First-principles data

BaSb$_{2}$O$_{6}$ (No. 162), excess electron self-trapped as a small polaron
functional: r²SCAN
remark: no self-trapped carrier was found
trapping energy: 0.00 eV

Ba3(PO4)2 (R-3m), self-trapped hole
functional: r²SCAN
trapping energy: 0.87 eV
level above valence band: 2.21 eV
distortion energy: 1.34 eV

Ti$_{3}$WP$_{6}$O$_{24}$ (No. 146), self-localized hole
functional: r²SCAN
trapping energy: 0.74 eV
level above valence band: 1.85 eV
distortion energy: 1.11 eV

Ca2MgWO6 (P21/c), self-trapped hole
functional: r²SCAN
trapping energy: 0.85 eV
level above valence band: 2.23 eV
distortion energy: 1.38 eV
hopping barrier: 0.36 eV